Calculated properties

Formula  Case  Functional  Remark  ¹⁷O quadrupole coupling constant (C_Q) [MHz]  Asymmetry parameter of the nuclear quadrupole interaction
amorphous InGaZnO4 with a low mass density of 5.53 g cm⁻³  O atom (bonded to 1 Ga and 2 Zn; 3.09 Å from the defect) at interstitial H (charge -1; as H on metal; nearest metals Ga at 1.7 Å, Zn at 1.8 Å, Zn at 2.1 Å, Zn at 3.3 Å and Ga at 3.7 Å)  DFT (r2SCAN)  such values missed their lab check; a learned potential made the glass; usually not the lowest form at this charge; includes a lasting rearrangement of the glass  4.79  0.64